DFT results

[HSE] InAl4P4As(010) surface (No. 44), 7.9 Å thick: ionization potential (IP) = 5.55 eV